Calculated properties

With r2SCAN, we obtain for V2CrRu (No. 123) a shear modulus of 110 GPa, a Young's modulus of 270 GPa, a Poisson ratio of 0.23, a density of 8.20 g/cm³, a hydrostatic bulk modulus of 169 GPa and a universal anisotropy index of 0.28.

Calculations on hilgardite-type Pb2B5O9Br with r2SCAN yield a shear modulus of 43.6 GPa, a Young's modulus of 109 GPa, a Poisson ratio of 0.25, a density of 5.30 g/cm³, a hydrostatic bulk modulus of 71.3 GPa and a universal anisotropy index of 1.1.

With r2SCAN, we obtain for Sm3CuGeS7 (No. 173) a shear modulus of 36.5 GPa, a Young's modulus of 93.4 GPa, a Poisson ratio of 0.28, a density of 5.28 g/cm³, a hydrostatic bulk modulus of 70.3 GPa and a universal anisotropy index of 0.35. In experiments on it, the density is 5.382 g/cm³ (hexagonal, calculated from X-ray cell).

With r2SCAN+rVV10, we obtain for Cs2SnSe3 (No. 12) a shear modulus of 5.0 GPa, a Young's modulus of 13.5 GPa, a Poisson ratio of 0.35, a density of 4.38 g/cm³, a hydrostatic bulk modulus of 14.1 GPa and a universal anisotropy index of 7.9.